DFT results

clean monoclinic HfO2(-111) surface, surface Hf atom (bonded to 6 O, and to C of the adsorbate; 1.4 Å below the adsorbate-free surface's top heavy atom) beside intact adsorbed Pt(MeCp)Me3, adsorbate coverage of 0.76 per nm²
functional: r2SCAN ΔSCF on r2SCAN+rVV10 geometries
remark: its lab check passed, but had no case like this; less sure for a transition metal in a compound
Hf 4f7/2 BE shift from the substrate signal: 0.08 eV
Hf 4f7/2 BE shift from the substrate line (initial-state part only): 0.10 eV
final-state term of ΔEB(Hf 4f7/2) relative to the substrate peak: -0.02 eV